DFT results

Crystal; System; Theory; Remark; Maximum Mo-O bond length within the adsorbate [Å]
MoO2Br2* on Si-terminated tetragonal MoSi2(112) with Br* preadsorbed at 6.5 nm⁻²; 1.24 nm² of surface per periodic cell; rev-vdW-DF2; "the surface itself rearranges; it may split as it lands; the layer has a lower arrangement that the search missed"; 2.04